First-principles data

Formula & Space group & System & Theory & Remark & Result \\
\hline
3C-SiC & F$\bar{4}$3m, no. 216 & B substituting for C & r²SCAN with HSE06 band edges & a further charge may be stable; this method missed its lab check & q$_{max}$ (stable charge states) 0.00 e; q$_{min}$ (lowest stable charge state) -1 e \\
intermediate of the gas-phase reaction RuCp2 + Si(OH)3(Si(OH)3) → Ru(Si(OH)3)Cp + Si(OH)3(cyclo[CHCHCHCHCH]) & - & singlet, whose only reacting bonds are the old Ru-C and the new Ru-Si; second reactant: a molecular model of an oxygen vacancy, which is an Si-Si bond; surface modeled: silica & r²SCAN-D4//ωB97X-D3(BJ) & not checked against measurements & ΔH_298 with respect to the isolated reactants -4.5 kJ mol⁻¹ \\
polar o-phase (Pca21) Hf$_{0.5}$Zr$_{0.5}$O$_2$ (001) film with 6 layers of metal ions and vacuum on both sides & - & polar axis c, Hf and Zr in alternate planes, with 1 × (O replaced by N on the positive face and H⁺ added on the negative face) per 26 Å² cell & r²SCAN+rVV10 & not checked against measurements; sensitive to the arrangement of H; the k-mesh can miss a band edge & χ (bulk CBM, P⁺ surface) 3.58 eV; depth of the bulk conduction band minimum below the vacuum level of the negative polar face 2.05 eV \\
reduced-density amorphous InGaZnO$_4$ (ρ = 4.75 g cm⁻³) & - & O atom (bonded to 4 Zn; 3.66 Å from the defect) at interstitial H (charge -1; as a hydroxyl; nearest metals Zn at 2.3 Å, Ga at 2.3 Å, In at 2.6 Å, In at 2.8 Å and In at 2.8 Å) & r²SCAN & such values missed their lab check; a learned potential made the glass; it may ionize in a larger cell; metals trap two of the electrons, and in HSE06 such forms are almost never as stable as charge +1; includes a lasting rearrangement of the glass & C_Q(¹⁷O) -2.51 MHz; EFG tensor asymmetry 0.64 \\
wurtzite AlN & P6$_3$mc, no. 186 & Ni substituting for Al, total spin moment of 2 μB in the +1 charge state and 3 μB in the 0 charge state & HSE06 + one-dimensional multiphonon theory & near or past the s-wave limit, so it only shows fast capture; depends on where the coupling is taken; such values missed their lab check badly, and real capture can be far faster & direct MPE hole capture cross section at 300 K (initial charge 0) 1.3e-14 cm²; direct MPE hole capture cross section at 150 K (initial charge 0) 1.9e-14 cm²; direct MPE hole capture cross section at 450 K (initial charge 0) 1.1e-14 cm²; hole capture coefficient C$_p$ at 300 K by direct multiphonon capture, initial charge state 0 1.2e-07 cm³/s; thermal activation energy of σ$_p$ near 300 K, hole capture by the defect in charge state 0 -0.01 eV \\
the gas-phase reaction YCl2(SH) → YCl2 + SH & - & - & PBE0-D3(BJ) & - & Y-S bond distance to the departing ligand in the reactant complex 2.533 angstrom; summed Wiberg-Mayer bond order to the departing ligand 1.02; relaxed force constant of the bond that breaks 161 N/m; atoms-in-molecules (AIM) charge on the leaving ligand in the reactant -0.66 e; bond snapping energy (electronic, unrelaxed fragments) 393 kJ mol⁻¹ \\
α-AlF3(01-12) with one added AlF3 unit & - & reaction Al(C2H5)* + F* + Zn(C2H5)2(g) → Al(C2H5)2* + ZnF(C2H5)(g) at the added Al atom (originally bonded to 5 F), 1.92 nm² cell & rev-vdW-DF2//r²SCAN+rVV10 & not checked against measurements; a state may be metastable & reaction energy of the ligand's uptake 1.00 eV \\
PF$_3$ adsorbed on Ir(111) & - & lateral cell area: 1.03 nm² & rev-vdW-DF2 & - & E$_{ads}$ per adsorbate at 6.8 nm⁻² (average, negative = bound) -1.22 eV \\
Co(CO)$_3$(NO) adsorbate on the (0001) surface of α-quartz SiO$_2$ with a geminal silanol coverage of 9.7 per nm² & - & molecularly adsorbed at 0.70 per nm² & HSE06-D3//r²SCAN+rVV10 & the same calculation in r2SCAN+rVV10 missed its lab check & E$_{ad}$ (negative values indicate attraction to the surface) -0.43 eV \\
Ru(0001) (clean) & - & band of the symmetric Ru-F stretch of F bonded to three Ru (one mode per cell) at the reacting site before the step F* + BF2* → BF3 (earlier: BF3 dissociates at its bond to F), A$_{cell}$ = 1.0 nm² & PBEsol & - & d$_{avg}$ of the bonds involved in the stretching mode 2.239 angstrom \\
isolated silver atom on a free-standing hexagonal BN monolayer with a single nitrogen vacancy & - & - & RPBE on r²SCAN+rVV10 geometries & not checked against measurements & crossing barrier from the upper face to the lower face, with the landed adatom as initial state 3.63 eV; through-layer migration barrier for an atom landing on the lower face, relative to its landing site 3.62 eV \\
β-Si$_3$N$_4$ & P6$_3$/m, no. 176 & Fe substituting for Si, charge -2, spin 2, about Cs symmetry, nucleus: Si with 4 N at 1.65 to 1.76 Å, 3.02 Å from the atom with the most spin, mean of 2 alike & r²SCAN on HSE06 geometries & - & net unpaired spin inside the atomic Voronoi polyhedron 0.006 electrons \\
[AuCl$_3$(OH)]⁻(aq) & - & S = 0 state in square-planar geometry & B3LYP-D4/C-PCM with no outer waters & - & highest normal-mode frequency (harmonic) 3744 cm-1 \\
thermal ALD of CoSi on Co/Si-terminated CoSi(100) from CoCp(CO)2, then SiH3Cl & - & doses: 10 Pa for 2 s then 100 Pa for 10 s, with 5 s purges & a mean-field microkinetic model on optB88-vdW//rev-vdW-DF2 (worse than guessing on published processes) & this model missed its lab check; growth from the precursor alone may be false; the model has no sink for the precursor's carbon, so any that stays limits growth; some by-products' volatility is assumed; no growth of CoSi, with solid C favoured; that may be false, as this functional puts deposition too far uphill & net growth per cycle (GPC) of Co at 100 °C 0.00 atoms/nm²; net growth per cycle (GPC) of Si at 100 °C 0.00 atoms/nm² \\
a-HfO$_2$ with an areal fluorine density of 6.7×10¹⁴ cm⁻² & - & reaction Hf* + 4 F* + 2 Zn(C2H5)2(g) → Hf vacancy + HfF2(C2H5)2(g) + 2 ZnF(C2H5)(g) at a top Hf atom (originally bonded to 5 F and 1 O), A = 1.19 nm² per surface cell & r²SCAN+rVV10 & this method missed its lab check on which materials etch; one patch of a glass that a learned potential made; the surface is metastable, as it has a lower form & ΔE$_{rxn}$ per atom removed (overall reaction) 6.53 eV \\
In$_2$O$_3$ (amorphous) & - & In atom (bonded to 5 O; 2.73 Å from the defect) at interstitial H (charge +1; as a hydroxyl; nearest metals In at 2.5 Å, In at 2.6 Å, In at 2.7 Å, In at 2.7 Å and In at 2.7 Å) & r²SCAN & not checked against measurements; a learned potential made the glass; without the cell's charged background, about 0.2 eV higher per unit of positive charge; with the core hole its sign may differ & In 1s binding energy shift without final-state effects, relative to the In average in the defect-free film 0.02 eV; In 1s binding energy shift in the initial-state approximation, relative to the same atom without the defect -0.17 eV \\
amorphous 2:2:1 indium-gallium-zinc oxide & - & O atom (bonded to 1 In, 1 Ga and 2 Zn at 1.87 to 2.21 Å), quenched structure 1, no defects & r²SCAN & such values missed their lab check; a learned potential made the glass & C_Q(¹⁷O) 3.35 MHz; EFG tensor asymmetry 0.39 \\
neutral Cr atom interacting with a neutral Ru atom in vacuum & - & ΔE = E$_{pair}$ − ΣE_atom, lowest electronic state identified & scalar-relativistic MP2 & not checked against measurements; far from CCSD(T), as second order isn't enough & E$_{int}$ at R = 1.2 Å 28.41 eV \\
CO$_2$ on the mixed aluminum/cobalt-terminated CoAl (110) surface & - & - & detailed balance with unit sticking on optB88-vdW//rev-vdW-DF2 & the same calculation in rev-vdW-DF2 missed its lab check on binding energies & log10 k$_{des}$(200 °C) in s⁻¹ 6.8; log10 k$_{des}$(300 °C) in s⁻¹ 8.5; log10 k$_{des}$(400 °C) in s⁻¹ 9.6 \\
F in place of one Ti atom 4.5 Å below the Si-terminated C49-TiSi2(021) surface & - & axes a < c < b, F relaxes off the site & r²SCAN+rVV10 on rescaled rev-vdW-DF2 geometries & the same calculation in rev-vdW-DF2 missed its lab check on pure metals; the real surface would probably be partly covered by its own adatoms & substitutional formation energy E$_f$ (μ_F from gaseous HF minus 1/2 H$_2$, μ_Ti from bulk solid Ti) 4.32 eV \\
amorphous In-Ga-O with In:Ga = 3:1 & - & O atom (bonded to 4 In at 2.16 to 2.28 Å), quenched structure 2, no defects & LAK on r²SCAN geometries & such values missed their lab check; a learned potential made the glass & C_Q(¹⁷O) 1.41 MHz \\
the reaction SiH2F* → SiH2* + F* on Si/Ti-terminated Ti5Si3(0001) & - & - & rev-vdW-DF2 & not checked against measurements; the program warned about an electronic state & surface reaction energy ΔE, each adsorbate in its own cell -0.76 eV \\
wurtzite GaN & P6$_3$mc, no. 186 & interstitial B, charge state +3, free-carrier scattering neglected, directionally averaged & HSE06 (partly with r²SCAN force constants) + T-matrix and Boltzmann transport & the same calculation in r2SCAN missed its lab check on dopants that give free carriers; the defect's scattering is probably a little low; from a small supercell, whose images affect the defect strongly & number density of defects degrading the 300 K lattice thermal conductivity by 10% 1.6e+18 cm^-3; number density of defects degrading the 300 K lattice thermal conductivity by 50% 2.7e+19 cm^-3 \\
dissociative attachment of a free electron to NbCl$_5$(OH$_2$) (gas phase, products NbCl$_4$(OH$_2$)⁻ and Cl) & - & - & PBE0-D3(BJ)//ωB97X-D3(BJ) & not checked against measurements & 0 K thermochemical limit for the reaction 0.49 eV \\
180° domain wall on (010) in polar orthorhombic (Pca21) Hf$_{0.250}$Zr$_{0.750}$O$_2$ & - & tetragonal distortion pattern reversed across the wall, polar layers aligned, Pbca-like at the wall, single random configuration of 168 sites & r²SCAN on r²SCAN+rVV10 geometries & not checked against measurements & wall energy -16 mJ/m²; mean barrier for the wall to move one step, held flat (with oxygen crossing the cation plane) 229 mJ/m² \\
amorphous 4:1:1 indium-gallium-zinc oxide & - & O atom (bonded to 2 In and 1 Ga; 3.58 Å from the defect) at interstitial H (charge -1; as a hydroxyl; nearest metals Zn at 2.2 Å, In at 2.4 Å, In at 2.6 Å, Ga at 2.7 Å and Zn at 3.2 Å) & r²SCAN & not checked against measurements; a learned potential made the glass; the structure isn't a minimum in HSE06; metals trap two of the electrons, and in HSE06 such forms are almost never as stable as charge +1; includes a lasting rearrangement of the glass; without the cell's charged background, about 0.2 eV higher per unit of positive charge; with the core hole its sign may differ & O 1s binding energy shift without final-state effects, relative to the O average in the defect-free film -0.05 eV; O 1s binding energy shift in the initial-state approximation, relative to the same atom without the defect -0.12 eV \\
CoSi2 & Fm-3m & Ga on Si's site & LAK + defect scattering theory & not checked against measurements & dρ_0/dc (c → 0) 1.51 μΩ cm per at.% \\
gas-phase addition Mo((CH3)3CN)2(N(CH3)2)2 + H2 → MoH((CH3)3CNH)((CH3)3CN)(N(CH3)2)2 & - & - & transition-state theory with Eckart tunneling on PW6B95-D3(BJ)//ωB97X-D3(BJ) & not checked against measurements; may be far slower at low pressure & base-10 logarithm of the limiting high-pressure rate constant k$_∞$ in cm³ molecule⁻¹ s⁻¹ at 100 °C -34.7; base-10 logarithm of the limiting high-pressure rate constant k$_∞$ in cm³ molecule⁻¹ s⁻¹ at 200 °C -30.3; base-10 logarithm of the limiting high-pressure rate constant k$_∞$ in cm³ molecule⁻¹ s⁻¹ at 300 °C -27.4; base-10 logarithm of the limiting high-pressure rate constant k$_∞$ in cm³ molecule⁻¹ s⁻¹ at 400 °C -25.2 \\
gaseous NHF⁺ & - & singlet, cation of: fluorohydridonitrogen & B2GP-PLYP-D3(BJ)//ωB97X-D3(BJ) & a ground state's spin is unsure & S–T gap E$_{triplet}$ − E$_{singlet}$ (without ZPVE) 0.08 eV \\
gas-phase dissociative electron attachment e⁻ + Te(OEt)2 → Te(OEt) + OEt⁻ & - & - & B2GP-PLYP-D3(BJ)//ωB97X-D3(BJ) & not checked against measurements & 0 K thermochemical limit for the reaction 0.77 eV \\
gas-phase reaction CoCp(CO) + Si(OH)(OSiH3)3 → CoH(OSi(OSiH3)3)Cp(CO) & - & second reactant: a molecular model of a lone silanol; surface modeled: silica & PBE0-D3(BJ)//ωB97X-D3(BJ) & not checked against measurements & activation enthalpy at 298 K relative to the separated reactants on the triplet surface 108.0 kJ mol⁻¹ \\
NiSi & Pnma & randomly placed interstitial C atoms, 6.2 per 100 lattice sites, begun on the site that a DFT search chose & LDA on PBEsol geometries & the interstitials may not be on their most stable site; a cell changed shape, which a film might not allow; not fully relaxed & g(E$_F$), electronic density of states per atom at the Fermi level 0.33 states/(eV atom) \\